DFT results

Task: estimate the r2SCAN+rVV10 result for SrSn4Se6 (P1).
Answer: hole mass (at 17° from [110]) 0.30 m_e, hole mass (at 6° from [1−10]) 0.43 m_e and hole mass (at 16° from the normal to the ab plane) 1.6 m_e

Task: estimate the r2SCAN+U result for RbFe(SO4)2 (P-3).
Answer: hole mass (in the ab plane) 8.9 m_e and hole mass (along c) 4.7 m_e

Q: What does r2SCAN+U give for MgMnGe2O6 (C2/c)?
A: The hole mass (at 24° from the normal to the ab plane) is 7.8 m_e, the hole mass (along b) is 15 m_e and the hole mass (along [10−1]) is 19 m_e.

Task: estimate the r2SCAN+rVV10 result for Sr5InSe6 (C2/m).
Answer: hole mass (along a) 4.0 m_e, hole mass (along b) 5.2 m_e and hole mass (normal to the ab plane) 6.1 m_e

Q: What does r²SCAN give for SmHS (P-6m2)?
A: The hole mass (in the ab plane) is 0.20 m_e and the hole mass (along c) is 1.3 m_e.

Q: What does r2SCAN+U give for NiTi2O5 (C2/c)?
A: The hole mass (at 3° from c) is 5.5 m_e, the hole mass (along b) is 6.1 m_e and the hole mass (at 3° from the normal to the bc plane) is 26 m_e.

Q: What does r²SCAN give for NaLuP2S6 (P-1)?
A: The hole mass (at 39° from the normal to the ab plane) is 1.3 m_e, the hole mass (at 42° from a) is 1.9 m_e and the hole mass (at 23° from the normal to the ac plane) is 6.9 m_e.

Q: What does r²SCAN give for TlBC4N4 (I4_1/a)?
A: The hole mass (in the ab plane) is 2.9 m_e.

Task: estimate the r2SCAN+rVV10 result for C8H5MnO3 (P2_1/c).
Answer: hole mass (along b) 8.5 m_e and hole mass (at 5° from the normal to the bc plane) 24 m_e

Q: What does r2SCAN+rVV10 give for ordered Hg0.5Zn0.5Se (Cm)?
A: The hole mass (along b) is 0.20 m_e, the hole mass (at 23° from the normal to the ab plane) is 0.76 m_e and the hole mass (at 3° from [10−1]) is 2.3 m_e.

Task: estimate the r2SCAN+U result for GaAl2VO6 (R3).
Answer: hole mass (in the ab plane) 6.7 m_e and hole mass (along c) 38 m_e

Q: What does r²SCAN give for Li5SbO5 (C2/m)?
A: The hole mass (along c) is 0.93 m_e, the hole mass (along b) is 3.5 m_e and the hole mass (normal to the bc plane) is 4.4 m_e.

Q: What does r2SCAN+rVV10 give for RbK3In2Cl6 (C2/m)?
A: The hole mass (at 27° from c) is 11 m_e, the hole mass (along b) is 11 m_e and the hole mass (at 14° from [101]) is 16 m_e.

Q: What does r2SCAN+rVV10 give for C10H8ClN3O4 (P21)?
A: The hole mass (at 7° from the normal to the ab plane) is 7.3 m_e, the hole mass (at 7° from a) is 16 m_e and the hole mass (along b) is 24 m_e.

Task: estimate the r2SCAN+U result for BaMgNiF7 (P21/c).
Answer: hole mass (along b) 4.2 m_e and hole mass (at 14° from a) 24 m_e

Q: What does r²SCAN give for monoclinic Cu2SiS3 (Cc)?
A: The hole mass (at 8° from the normal to the ab plane) is 0.67 m_e, the hole mass (along b) is 1.7 m_e and the hole mass (at 8° from a) is 2.9 m_e.

Q: What does r2SCAN+U give for BaCuCrF7 (C2)?
A: The hole mass (along c) is 11 m_e.

Task: estimate the r2SCAN+rVV10 result for TaVSe3 (C2/m).
Answer: hole mass (at 10° from the normal to the ab plane) 1.6 m_e, hole mass (along b) 2.0 m_e and hole mass (at 10° from a) 10 m_e

Q: What does r2SCAN+U give for AgMn(PO4)2 (C2/m)?
A: The hole mass (at 12° from [101]) is 0.88 m_e, the hole mass (along b) is 1.8 m_e and the hole mass (at 4° from [10−1]) is 2.8 m_e.

Task: estimate the r²SCAN result for NaPO3NH3 (P6_3).
Answer: hole mass (in the ab plane) 14 m_e and hole mass (along c) 23 m_e

Task: estimate the r2SCAN+rVV10 result for RbKZn2AsP (P3m1).
Answer: hole mass (in the ab plane) 0.29 m_e

Q: What does r²SCAN give for Ba(BrO3)2 (Fdd2)?
A: The hole mass (along a) is 4.4 m_e, the hole mass (along c) is 13 m_e and the hole mass (along b) is 16 m_e.

Q: What does r²SCAN give for SrTiN2 (P4/nmm)?
A: The hole mass (in the ab plane) is 0.43 m_e and the hole mass (along c) is 2.6 m_e.

Task: estimate the r²SCAN result for SrFe2OS2 (Pmmn).
Answer: hole mass (along a) 4.5 m_e, hole mass (along c) 6.4 m_e and hole mass (along b) 20 m_e

Task: estimate the r2SCAN+rVV10 result for BaLaAgTeS2 (Cmcm).
Answer: hole mass (along a) 0.27 m_e, hole mass (along c) 1.5 m_e and hole mass (along b) 42 m_e

Q: What does r²SCAN give for Gd3BiO7 (P-1)?
A: The hole mass (at 2° from b) is 3.2 m_e, the hole mass (normal to the bc plane) is 5.6 m_e and the hole mass (at 4° from the normal to the ab plane) is 14 m_e.

Q: What does r²SCAN give for Nd2Cu2O5 (Pbam)?
A: The hole mass (along c) is 0.92 m_e, the hole mass (along a) is 6.1 m_e and the hole mass (along b) is 7.4 m_e.

Task: estimate the r2SCAN+rVV10 result for PaOSI (R3m).
Answer: hole mass (in the ab plane) 0.53 m_e and hole mass (along c) 4.1 m_e

Task: estimate the r2SCAN+U result for NaNi2IO6 (R3).
Answer: hole mass (in the ab plane) 12 m_e and hole mass (along c) 27 m_e

Task: estimate the r2SCAN+rVV10 result for Cs3LiMg2Br8 (P-3m1).
Answer: hole mass (in the ab plane) 3.7 m_e and hole mass (along c) 41 m_e

Task: estimate the r2SCAN+rVV10 result for Cs2TiI2Cl4 (I4/mmm).
Answer: hole mass (in the ab plane) 2.0 m_e and hole mass (along c) 1.0 m_e

Task: estimate the r²SCAN result for KGaW2O8 (P-3m1).
Answer: hole mass (in the ab plane) 2.6 m_e and hole mass (along c) 3.7 m_e